Computed values

[RPBE on rescaled r²SCAN geometries] Rh (space group Fm-3m), mode I cleavage on (211), split where the atomic layer spacing is 0.78 Å (remark: not checked against measurements; may be of another magnetic state): relaxed work of separation W_sep in the 1×1 surface cell (both surfaces combined) = 4.23 J m-2, rigid W_sep (both faces together, unrelaxed) = 4.37 J m-2, maximum traction under rigid separation (estimated at the r2SCAN peak-traction opening) = 28.7 GPa
[RPBE at r²SCAN's lattice] zircon-type HfSiO4, Y atom occupying a Hf lattice site paired with a B atom occupying a Si lattice site (Y(Hf)–B(Si)), charge 0, Cs symmetry, local vibrational mode: the 2nd highest of 3 (remark: its lab check passed, but had no case like this; may lie within the host's longitudinal optical band): harmonic wavenumber = 1155 1/cm